Computed values

* fluorinated m-HfO2(-111) with 18.3 F/nm², reaction Hf(OCH3)3* + F* + CH3OH(g) → Hf(OCH3)4* + HF(g) at a top Hf atom (originally bonded to already come out onto the surface, 6.3 Å from its site, and has 6 F), on a reconstructed surface, cell area 1.31 nm²: r²SCAN+rVV10 (remark: not checked against measurements; includes a rearrangement of the surface; the surface has many rebuilt forms, and lower ones may exist; the surface is metastable, as it has a lower form) energy change on ligand uptake 0.22 eV
* fluorinated (10-10)-oriented wurtzite ZnO, fluorine areal density 11.9×10¹⁴ cm⁻², reaction Zn(HCOO)* + F* + HCOOH(g) → Zn(HCOO)2* + HF(g) at a top Zn atom (originally bonded to 4 F and 1 O), 1.34 nm² surface cell: r²SCAN+rVV10 (remark: not checked against measurements; the surface is metastable, as it has a lower form) energy change on ligand uptake -0.63 eV
* fluorinated anatase TiO2(101), with 10.3 F per nm², reaction Ti(CH3)2* + F* + Al(CH3)3(g) → Ti(CH3)3* + AlF(CH3)2(g) at a top Ti atom (originally bonded to 4 O and 2 F), 1.16 nm² cell: RPBE//r²SCAN+rVV10 (remark: not checked against measurements; a state may be metastable) energy change on ligand uptake 1.72 eV
* fluorinated β-Ga2O3 (010) surface with an F coverage of 11.6 nm⁻², reaction Ga(N2H4)* + N2H4(g) → Ga(N2H4)2* at a top Ga atom (originally bonded to 3 F and 2 O), 1.37 nm² surface cell: rev-vdW-DF2//r²SCAN+rVV10 (remark: not checked against measurements; a state may be metastable; the surface is metastable, as it has a lower form) energy change on ligand uptake -1.08 eV
* LiF(100), reaction Li* + F* + Hacac(g) → Li(acac)* + HF(g) at a top Li atom (originally bonded to 5 F), 1.18 nm² surface cell: HSE06-D3(BJ)//r²SCAN+rVV10 (remark: not checked against measurements) energy change on ligand uptake 0.81 eV
* HfF4(100), reaction Hf(C2H5)* + F* + Zn(C2H5)2(g) → Hf(C2H5)2* + ZnF(C2H5)(g) at a top Hf atom (originally bonded to 6 F), 1.52 nm² cell: r²SCAN+rVV10 (remark: not checked against measurements) energy change on ligand uptake 1.59 eV
* fluorinated α-Al2O3(0001), θ(F) = 10.2 nm⁻², reaction Al(CO)* + CO(g) → Al(CO)2* at a top Al atom (originally bonded to 3 F and 3 O), on a reconstructed surface, cell area 1.37 nm²: HSE06-D3(BJ)//r²SCAN+rVV10 (remark: not checked against measurements; a state may be metastable; the starting site has a lower form; the surface has many rebuilt forms, and lower ones may exist) energy change on ligand uptake 0.02 eV
* α-AlF3(11-20) surface, reaction Al* + F* + Al(CH3)3(g) → Al(CH3)* + AlF(CH3)2(g) at a top Al atom (originally bonded to 5 F), 1.39 nm² surface cell: ωB97M-V//r²SCAN+rVV10 (remark: not checked against measurements) energy change on ligand uptake -0.34 eV
* (111)-oriented bixbyite Y2O3 with a clean surface, reaction Y* + Hacac(g) → Y(acac)* + H* (on O) at a top Y atom (originally bonded to 5 O), 1.94 nm² surface cell: rev-vdW-DF2//r²SCAN+rVV10 (remark: not checked against measurements; a state may be metastable) energy change on ligand uptake -2.82 eV
* a-HfF4, reaction HfI2* + F* + HI(g) → HfI3* + HF(g) at a top Hf atom (originally bonded to 6 F), 1.39 nm² surface cell: RPBE//r²SCAN+rVV10 (remark: not checked against measurements; a state may be metastable; one site of one small amorphous model) energy change on ligand uptake 0.95 eV
* ZnF2(110) + 1 ZnF2 unit, reaction Zn* + F* + Hacac(g) → Zn(acac)* + HF(g) at the added Zn atom (originally bonded to 5 F), 1.65 nm² surface cell: r²SCAN+rVV10 (remark: not checked against measurements) energy change on ligand uptake -0.94 eV
* a-GaF3, reaction Ga(acac)2* + F* + Hacac(g) → Ga(acac)3* + HF(g) at a top Ga atom (originally bonded to 5 F), 1.39 nm² surface cell: RPBE//r²SCAN+rVV10 (remark: not checked against measurements; a state may be metastable; crowded by its periodic images; one site of one small amorphous model) energy change on ligand uptake 1.27 eV
* bare bixbyite In2O3(111), reaction InCl3(NMe3)* + NMe3(g) → InCl3(NMe3)2* at a top In atom (originally bonded to 5 O), 1.78 nm² cell: r²SCAN+rVV10 (remark: not checked against measurements; a state may be metastable) energy change on ligand uptake -0.17 eV
* chlorine-terminated m-HfO2(-111) with a Cl surface density of 9.2 nm⁻², reaction Hf* + DME(g) → Hf(DME)* (DME = 1,2-dimethoxyethane) at a top Hf atom (originally bonded to 4 O and 3 Cl), 1.31 nm² surface cell: rev-vdW-DF2//r²SCAN+rVV10 (remark: not checked against measurements; includes the strain of a crowded layer; may include a rearrangement of the surface) energy change on ligand uptake -1.71 eV
* a-AlOF, reaction AlH2* + F* + SiH4(g) → AlH3* + SiH3F(g) at a top Al atom (originally bonded to 4 F and 2 O), on a reconstructed surface, cell area 1.39 nm²: ωB97M-V//r²SCAN+rVV10 (remark: not checked against measurements; a state may be metastable; one site of one small amorphous model) energy change on ligand uptake 2.32 eV
* 5-coordinated surface site of ScF3 (100), reaction Sc(OCH3)* + F* + CH3OH(g) → Sc(OCH3)2* + HF(g) at a top Sc atom (originally bonded to 5 F), 1.62 nm² surface cell: HSE06-D3(BJ)//r²SCAN+rVV10 (remark: not checked against measurements) energy change on ligand uptake 0.57 eV
* β-ZrF4 (100) facet, reaction Zr* + F* + Hacac(g) → Zr(acac)* + HF(g) at a top Zr atom (originally bonded to 6 F), 1.54 nm² surface cell: r²SCAN+rVV10 (remark: not checked against measurements) energy change on ligand uptake -1.09 eV
* amorphous SiO2 with 1.4 free OH per nm², reaction Si* + Hacnac(g) → Si(acnac)* + H* (on O) (acnac = 4-iminopent-2-en-2-olate) at a top Si atom (originally bonded to 4 O), 1.45 nm² surface cell: ωB97M-V//r²SCAN+rVV10 (remark: not checked against measurements; a state may be metastable; one patch of a glass that a learned potential made; the site is in a strained three-membered ring; the surface is metastable, as it has a lower form) energy change on ligand uptake -2.03 eV
* Co(0001) with an adatom, reaction CoCl2* + TMEDA(g) → CoCl2(TMEDA)* (TMEDA = tetramethylethylenediamine) at the added Co atom (originally bonded to 3 Co), 1.31 nm² cell: r²SCAN+rVV10 (remark: not checked against measurements; a ligand lies nearer to the terrace than to the adatom; a state may be metastable) energy change on ligand uptake -2.54 eV